compound, space group, theory, remark, total energy with respect to the I4/mcm structure [meV per atom]
CoSi2, "C2/m, monoclinic", GFN1-xTB (tight binding), -, -25.99
Ca2Ag, P-62m, SCAN, doubtful: it includes the strain energy of another functional's geometry, -15.14
SnSe2, "Pa-3, cubic", r2SCAN+rVV10, -, 10.93
ordered In0.5Al0.5Te, "R3m, rhombohedral", DFT (LDA), doubtful: it includes the strain energy of another functional's geometry, 34.65